Compound  Space group  Case  Method  Remark  E_form [eV atom⁻¹]
Ge2Sb4STe7  Pm  sheet, 1 layer  r2SCAN+rVV10  -  -0.1
IrIn₃  Cmcm  -  optPBE-vdW  doubtful: it includes the strain energy of another functional's geometry  -0.1
AuSnSb2  I-42d  -  HSE  doubtful: it includes the strain energy of another functional's geometry  0.0
BaPtGaSn₂  I4mm  -  rMS-RPBEl  -  -0.7